Computed values

Compound; Symmetry; Case; Theory; Remark; Result
AgSbS2; Pnma; -; a learned potential, on slabs that it relaxed and DFT didn't; -; "area-weighted surface energy of the Wulff shape (MLIP-relaxed slabs, no DFT relaxation) 0.39 J/m2; fractional contribution of the dominant facet family to the Wulff surface area, using MLFF-relaxed rather than DFT-relaxed slabs 37 %; flatness of the Wulff polyhedron based on surface slabs relaxed only with a machine-learned force field 1.07; equilibrium crystal shape (ECS) elongation from MLFF-relaxed slabs without DFT relaxation 1.06; equilibrium morphology sphericity (slabs optimised by ML potential, not by DFT) 0.93"
alpha-quartz GeO2; P3121; (0001) surface; r²SCAN; -; surface energy per unit area 0.8 J/m2
Sr3GeN3; R-3; (0001) slab; r²SCAN; -; surface energy per unit area 0.7 J/m2
Gd7TiV7SiO32; Fmm2; -; HSE06; -; computed band gap 4.0 eV
Ba2HoTaO6; Fm-3m; -; HSE06; 4f moments left out; magnetic moment 0.0 μB per atom
Cs3BS3; P2_1/c; -; r²SCAN; -; magnetic moment 0.0 μB per atom
CuRu3O12; R3c; -; r²SCAN+U; -; E_f -0.8 eV atom⁻¹
hexagonal SrNiO3; -; -; r²SCAN+rVV10; -; magnetic moment 0.0 μB per atom
Ta16SiSe8; P4mm; -; r²SCAN+D4; -; E_f -0.5 eV atom⁻¹
YCdGaGe; P-3m1; (11-23) slab; r²SCAN; -; surface energy per unit area 0.9 J/m2
InGaW6Te6; Pm; -; r²SCAN; -; "ρ 9.27 g/cc; decomposition energy (negative if stable) 129 meV/atom; cohesive energy per atom 4.82 eV atom⁻¹"
LiReO3; Im-3; -; r²SCAN; -; magnetic moment 0.0 μB per atom
HfMo2O8; P213; (100) surface; r²SCAN; -; surface energy per unit area 0.6 J/m2
γ-In2Se3; P61; -; r²SCAN+rVV10; -; magnetic moment 0.0 μB per atom
BaCu2O2; I4_1/amd; -; r²SCAN; -; "ρ 5.98 g/cc; decomposition energy (negative if stable) -4 meV/atom; cohesive energy per atom 4.60 eV atom⁻¹"
Ba2ZrNbO6; R3; -; r²SCAN; -; magnetic moment 0.0 μB per atom
Mg8ZnN6; P6_3/mcm; -; r²SCAN; -; volume per atom 12 Å³/atom
In4SbAsP2; C2; (210) slab; r²SCAN+rVV10; -; surface energy per unit area 0.7 J/m2
SbSi2As9Te3Se3; R3; -; r²SCAN; -; volume per atom 31 Å³/atom
CrFe2; P-3m1; (11-21) slab; r²SCAN; -; work function Φ 4.1 eV
K3Gd3O5NH; C2/m; -; HSE06; -; "computed Eg (direct) 4.16 eV; computed band gap with SOC 4.09 eV"
YGe; Cmcm; -; r²SCAN; -; "rigidity modulus 57 GPa; Young's modulus E 139 GPa"
TiBeGe; P6_3/mmc; (20-23) slab; r²SCAN; -; surface energy per unit area 1.8 J/m2
Na3NiHfV3O12; Ia-3; -; r²SCAN; the magnetic order is undecided; "maximum on-site magnetic moment 1.64 Bohr magnetons; magnetization 0.10 T; min(E_non-FM) − EFM 0.0 meV per magnetic atom"
Hg3BeS4; I-42m; -; G₀W₀@r²SCAN (with r²SCAN's spin-orbit coupling added); -; "minimum vertical band gap from one-shot GW with spin-orbit coupling 1.44 eV; smallest vertical gap minus band gap by single-shot GW including spin-orbit effects 0.00 eV"
NaCl-type TbP; -; (100) slab; the study of adsorption in HSE06+D4 (starting from r²SCAN's structures); -; "H* adsorption energy ΔE_ads (hybrid DFT, HSE06+D4) 0.54 eV; HSE06-D4 adsorption energy of CO -0.55 eV; ΔΔE_ads(H − CO) with the D4-corrected HSE06 hybrid functional 1.09 eV"
NdOsGeSi2; I4mm; (105) slab; r²SCAN; -; surface energy per unit area 1.5 J/m2
Ag2SiTe2Se; Cmc2_1; -; HSE06+D3; -; magnetic moment 0.0 μB per atom
Ni2VRe2AsO14; P-31c; (0001) slab; HSE06, as a correction to r²SCAN+U+rVV10; -; "ionization energy (HSE06) 9.85 eV; electron affinity χ of the lowest-energy surface calculated with HSE06 7.53 eV"
ZnInS2; P-3m1; -; r²SCAN+rVV10; -; magnetic moment 0.0 μB per atom
SnGeAsTe; P4/mmm; -; r²SCAN+rVV10; -; "ρ 6.55 g/cc; decomposition energy (negative if stable) 187 meV/atom; cohesive energy per atom 3.26 eV atom⁻¹; D(EF) 0.28 per eV per atom"
MnOs2; Cmcm; (001) slab; r²SCAN; -; surface energy per unit area 2.6 J/m2